Calculated properties

## MgZnIn4O8 (F-43m), under an applied pressure of 3 GPa
HSE06@PBE results
theoretical minimum direct band gap: 3.092 eV